{"formula": "LuLaO3", "sg": "P3m1", "observed": "LuLaO3 (perovskite, Pnma): optical gap = 5.6 eV", "xc": "HSE06", "computed electronic band gap [eV]": 5.71}
{"formula": "W2Ti", "sg": "P63/mmc", "xc": "r²SCAN+rVV10", "near-Fermi-level density of states (DOS, window half-width ≈ 0.4 eV) [states/eV per atom]": 0.526}
{"formula": "BiZnNaSb", "sg": "I4/mmm", "xc": "r2SCAN", "crystal density [g/cm^3]": 6.187, "nearest-neighbor distance averaged over all atoms [Å]": 2.979, "length of lattice vector a [Å]": 4.339, "unit-cell edge length c [Å]": 23.90, "⟨d⟩ from the Na site to its 12 NNs [Å]": 3.572}
{"formula": "Ta2Ti2Se7Te", "sg": "Pm", "case": "-3% biaxial strain in the (001) plane, other dimensions held", "xc": "rev-vdW-DF2", "near-Fermi-level density of states (DOS, window half-width ≈ 0.4 eV) [states/eV per atom]": 0.472, "strain energy E_s [meV atom⁻¹]": 19.66, "⟨σ_∥⟩ (tension positive) [GPa]": -4.668}
{"formula": "NbSi2O6", "sg": "P-31m", "case": "+1.5% uniaxial strain along [0001], other dimensions held", "xc": "PET-MAD-S 1.6 (machine-learned potential)", "strain energy E_s [meV atom⁻¹]": 2.543, "σ (uniaxial, tension positive) [GPa]": 5.787}
{"formula": "AlMg", "sg": "C2/m", "xc": "PET-OMat-S (machine-learned potential)", "volume per atom [Å³ per atom]": 19.4}
{"formula": "Au2Ti", "sg": "I4/mmm", "case": "-1.5% biaxial strain in the (110) plane", "xc": "SOGGA", "computed electronic band gap [eV]": 0.00}
{"formula": "BaGeTeO6", "sg": "P-6c2", "xc": "SevenNet-l3i5 (machine-learned potential)", "incompressibility [GPa]": 90}